Simulation summary

| crystal | space group | system | functional | remark | result |
|---|---|---|---|---|---|
| Mo_i in amorphous Al3O3N | - | εF = Eg/2, referenced to the VBM | r2SCAN+rVV10 on r2SCAN geometries | not checked against measurements; a learned potential made the glass; a higher charge may be more stable | ground-state charge state 2 e |
| an extra Rh atom in silicon-rich hydrogenated amorphous silicon nitride (SiN:H) with 13% H | - | Fermi level at mid-gap | PBEsol on r2SCAN geometries | not checked against measurements; the glass is a bond-switching model; no lower charge was tried | ground-state charge state -1 e |
| single W interstitial in bond-switching amorphous SiO2 of ordinary density | - | εF = Eg/2, referenced to the VBM | r2SCAN | not checked against measurements; the glass is a bond-switching model; no lower charge was tried | ground-state charge state 0.00 e |
| an extra Ti atom in hydrogenated amorphous silicon carbonitride (SiCN:H) with 21% H | - | Fermi level at mid-gap | DD-PBE0 on r2SCAN geometries | not checked against measurements; the glass is a bond-switching model; no lower charge was tried; the guest binds to a flaw of the glass in some cells | ground-state charge state 0.00 e |
| Ni_i in amorphous WO3 | - | εF = Eg/2, referenced to the VBM | r2SCAN+rVV10 on r2SCAN geometries | not checked against measurements; a learned potential made the glass | ground-state charge state 2 e |
| interstitial Ti in organosilicate glass (SiCOH) with a CH3/Si ratio of 2/3 | - | εF = Eg/2, referenced to the VBM | r2SCAN+rVV10 on r2SCAN geometries | not checked against measurements; the glass is a bond-switching model; a higher charge may be more stable | ground-state charge state 1 e |
| carborundum (SiC) | P6_3mc | magnesium on the silicon sublattice at a threading edge dislocation with b = 1/3⟨11-20⟩, 4H form, slip vector 1/3⟨11-20⟩ on (1-100), line sense along [0001], best core structure found by energy, defect repeat distance along the line 10.1 Å | HSE06 on r2SCAN geometries | not checked against measurements | thermodynamically stable defect charge state at the core, midgap Fermi level 0.00 e; ground-state charge of the defect in bulk material away from the dislocation, EF at the middle of the band gap -2 e; core-site defect level (+1/0) above bulk Ev 1.06 eV; core-site defect level (0/-2) above bulk Ev 1.83 eV; ε(+1/0) − E_VBM in the bulk 0.34 eV; ε(0/-1) − E_VBM in the bulk 0.69 eV |
| interstitial Nb impurity in hydrogenated silicon carbonitride dielectric (amorphous SiCN:H, [H] = 39 at.%) | - | εF = Eg/2, referenced to the VBM | r2SCAN | not checked against measurements; the glass is a bond-switching model; no lower charge was tried | ground-state charge state 0.00 e |
| Na_i in amorphous HfSiO4 | - | εF = Eg/2, referenced to the VBM | r2SCAN+rVV10 on r2SCAN geometries | not checked against measurements; a learned potential made the glass | ground-state charge state 1 e |
| an extra Ir atom in amorphous silicon oxycarbide with 9% C and no H | - | Fermi level at mid-gap | HSE06 on r2SCAN geometries | not checked against measurements; the glass is a bond-switching model | ground-state charge state 1 e |
| Ag_i in amorphous HfO2 | - | εF = Eg/2, referenced to the VBM | r2SCAN | not checked against measurements; a learned potential made the glass | ground-state charge state 1 e |
| interstitial Ni in amorphous SiBCN containing 8% H | - | εF = Eg/2, referenced to the VBM | HSE06 on r2SCAN geometries | not checked against measurements; the glass is a bond-switching model; the guest binds to a flaw of the glass in some cells | ground-state charge state 0.00 e |
| an extra Rh atom in amorphous SiOₓ with x = 1.5 | - | Fermi level at mid-gap | HSE06 on r2SCAN geometries | not checked against measurements; the glass is a bond-switching model; no lower charge was tried | ground-state charge state 0.00 e |
| Zn_i in amorphous Zn2SiO4 | - | εF = Eg/2, referenced to the VBM | DD-PBE0 on r2SCAN geometries | not checked against measurements; a learned potential made the glass | ground-state charge state 2 e |
| germanium (Ge) | Fd-3m | P substituting for Ge at the 90° Shockley partial, Burgers vector 1/6⟨112⟩, line along ⟨110⟩, glide plane (111), core structure: glide set, with the single-period reconstruction, one defect per 16.1 Å of line | HSE06 on r2SCAN geometries | not checked against measurements; an electronic state is unsure | thermodynamically stable defect charge state at the core, midgap Fermi level -1 e; ground-state charge of the defect in bulk material away from the dislocation, EF at the middle of the band gap 1 e; core-site defect level (+1/-1) above bulk Ev 0.37 eV |
| interstitial Sc atom in porous organosilicate glass (SiCOH) with two methyls per three Si atoms | - | εF = Eg/2, referenced to the VBM | PBEsol on r2SCAN geometries | not checked against measurements; the glass is a bond-switching model; a higher charge may be more stable | ground-state charge state 1 e |
| gallium(III) arsenide (GaAs) | F-43m | substitutional Te on the As site at the As core of the undissociated 60° dislocation, Burgers vector 1/2⟨110⟩, line along ⟨110⟩, glide plane (111), core structure: glide set, with a 5/7 ring and a single period, one defect per 16.0 Å of line | HSE06 on r2SCAN geometries | not checked against measurements | thermodynamically stable defect charge state at the core, midgap Fermi level 1 e; ground-state charge of the defect in bulk material away from the dislocation, EF at the middle of the band gap 1 e |
| elemental silicon (Si) | Fd-3m | interstitial gold atom at a pure-edge Lomer dislocation, Burgers vector 1/2⟨110⟩, line along ⟨110⟩, glide plane (001), core structure: 5/7 ring, one defect per 15.4 Å of line | HSE06 on r2SCAN geometries | not checked against measurements; the crystal between the cell's cores is strongly sheared | thermodynamically stable defect charge state at the core, midgap Fermi level 0.00 e; ground-state charge of the defect in bulk material away from the dislocation, EF at the middle of the band gap 1 e; core-site defect level (+1/0) above bulk Ev 0.57 eV; core-site defect level (0/-1) above bulk Ev 0.68 eV; ε(+1/-1) − E_VBM in the bulk 0.95 eV |
| Li_i in amorphous HfSiO4 | - | εF = Eg/2, referenced to the VBM | HSE06 on r2SCAN geometries | not checked against measurements; a learned potential made the glass | ground-state charge state 1 e |
| Rh_i in amorphous LaAlO3 | - | εF = Eg/2, referenced to the VBM | PBEsol on r2SCAN geometries | not checked against measurements; a learned potential made the glass | ground-state charge state 1 e |
| Co_i in amorphous Nb2O5 | - | εF = Eg/2, referenced to the VBM | r2SCAN | not checked against measurements; a learned potential made the glass | ground-state charge state 2 e |
| Ru_i in amorphous Sc2O3 | - | εF = Eg/2, referenced to the VBM | r2SCAN | not checked against measurements; a learned potential made the glass | ground-state charge state 2 e |
| W_i in amorphous Zr2Al2O7 | - | εF = Eg/2, referenced to the VBM | r2SCAN | not checked against measurements; a learned potential made the glass | ground-state charge state 5 e |
| excess Sb atom dissolved in OSG (SiCOH) with 1 methyl : 3 Si | - | εF = Eg/2, referenced to the VBM | PBEsol on r2SCAN geometries | not checked against measurements; the glass is a bond-switching model | ground-state charge state 0.00 e |
| Co_i in amorphous WO3 | - | εF = Eg/2, referenced to the VBM | PBEsol on r2SCAN geometries | not checked against measurements; a learned potential made the glass | ground-state charge state 2 e |
| Co_i in amorphous HfAl2O5 | - | εF = Eg/2, referenced to the VBM | r2SCAN | not checked against measurements; a learned potential made the glass | ground-state charge state 2 e |
| gallium(III) antimonide (GaSb) | F-43m | substitutional Si on the Ga site at the Ga-core 90° Shockley partial, Burgers vector 1/6⟨112⟩, line along ⟨110⟩, glide plane (111), core structure: glide set, with the double-period reconstruction, one defect per 17.3 Å of line | HSE06 on r2SCAN geometries | not checked against measurements; an electronic state is unsure | thermodynamically stable defect charge state at the core, midgap Fermi level 1 e; ground-state charge of the defect in bulk material away from the dislocation, EF at the middle of the band gap 1 e |
| an extra La atom in amorphous Zr2Al2O7 | - | Fermi level at mid-gap | HSE06 on r2SCAN geometries | not checked against measurements; a learned potential made the glass | ground-state charge state 3 e |
| an extra Ba atom in amorphous Si2N2O | - | Fermi level at mid-gap | r2SCAN+rVV10 on r2SCAN geometries | not checked against measurements; a learned potential made the glass; no lower charge was tried; the guest binds to a flaw of the glass in some cells | ground-state charge state 0.00 e |
| an extra Mn atom in amorphous HfO2 | - | Fermi level at mid-gap | HSE06 on r2SCAN geometries | not checked against measurements; a learned potential made the glass | ground-state charge state 2 e |
| a-SiOₓ, x = 1.5, with a single W interstitial | - | εF = Eg/2, referenced to the VBM | DD-PBE0 on r2SCAN geometries | not checked against measurements; the glass is a bond-switching model; no lower charge was tried | ground-state charge state 0.00 e |
| an extra Ir atom in amorphous SiOCN with 11% H | - | Fermi level at mid-gap | PBEsol on r2SCAN geometries | not checked against measurements; the glass is a bond-switching model | ground-state charge state 0.00 e |